First-principles data

strontium zirconium oxide Sr6ZrO8 in Fm-3m, at 8 gigapascals / hybrid DFT (HSE06) / calculated lowest direct bandgap: 5.472 eV
NaBO2 in Cmc21 / vdW-DF3-opt2 / calculated lowest direct bandgap: 4.081 eV